According to G0W0@ωB97X-D3(BJ)//ωB97X-D3(BJ), gaseous Si(OMe)3(dmae) (name: (2-dimethylaminoethoxy)trimethoxysilane) (remark: not checked against measurements) has an IE of occupied level 27, numbered from the top with degenerate levels merged of 31.7 eV.